First-principles data

IrCp(cod)/H2 thermal ALD process for Ir on Ir(211), doses: 10 Pa for 2 s then 100 Pa for 10 s, with 5 s purges, cod: 1,5-cyclooctadiene / a mean-field microkinetic model on rev-vdW-DF2 (worse than guessing on published processes) (remark: this model missed its lab check; every site acts as a step edge in the model; the model has no sink for the precursor's carbon, so any that stays limits growth; no growth of Ir; that may be false, as this functional puts deposition too far uphill) / net Ir growth per cycle (200 °C) 0.00 atoms/nm²